Simulation summary

compound & space group & case & functional & remark & result \\
\hline
wolframite InNbO4 & - & +2% (001) biaxial strain & WC & - & theoretical band gap 3.1 eV \\
CdMg2Se5Zn2 & #119 & uniaxial strain ε = +1.2% along [100] & PBEsol & - & theoretical smallest valence-to-conduction band gap at the same k-point 1.443 eV \\
RaCrS2 & P4/nmm & +4.5% biaxial strain in the (001) plane, other dimensions held & TASK & - & near-Fermi-level density of states (DOS, window half-width ≈ 0.2 eV) 0.199 states/eV per atom; DOS spin polarization near EF 100 %; maximum site-projected spin moment 3.877 μ_B \\
Ga2LaNi4Y & #187 & - & r²SCAN & - & atomic volume 17 Å^3/atom \\
BaYb2NiO5 & Immm & +1.5% uniaxial strain along [001], other dimensions held & HSE06 & 4f levels left out & theoretical band gap 3.4 eV \\
CN2Zn & #194 & - & HSE06 & - & incompressibility 119 GPa \\
Co5RuW2 & #38 & - & PET-OMat-S (machine-learned potential) & - & atomic volume 12 Å^3/atom \\
Al4Co3Cu & #156 & - & AM05+SOC & - & net magnetization 0.4 μB per atom \\
AgIn3P2Se2 & #115 & - & MACE-MPA-0 (machine-learned potential) & - & softest optical mode frequency at q = 0 (negative if unstable) 29.74 1/cm \\
Cr10MnW & #2 & - & r²SCAN & - & formation energy per atom 0.3 eV/atom \\
S5SeTiZr2 & #8 & -1.5% (001) biaxial strain & PET-OMAD-S+D3(BJ) (machine-learned potential) & - & atomic volume 19 Å^3/atom \\
Ba2Cu2Cd2Te5 & P1 & P1 order with 56% unlike pairs & PBEsol & - & formation energy per atom -0.7 eV/atom \\